Simulation summary

crystal  space group  theory  remark  energy relative to the composition-weighted average of Sc4BiTe3 and Sc4BiSe3 in their I4/mmm forms [meV atom⁻¹]
Sc4BiTe2Se  I4/mmm  MS0  doubtful: it includes the strain energy of another functional's geometry  16.60
tetragonal Sc4BiTeSe2  I-4m2  MS0  doubtful: it includes the strain energy of another functional's geometry  11.76